Computed values

Task: estimate the PBEsol result for carbon interstitial at an edge dislocation with Burgers vector b = 1/2⟨110⟩ in Ag (Fm-3m, No. 225) (b = 1/2⟨110⟩, ξ ∥ ⟨112⟩, (111) glide plane, defect repeated periodically every 9.9 Å along the line).
Answer: distance from C to its nearest atom (at the core) 2.12 Å, Löwdin charge of C (at the core) -1.22 e, distance of its best site from the core's centre 5.3 Å and excess Voronoi volume of its best site in the clean core 4.3 %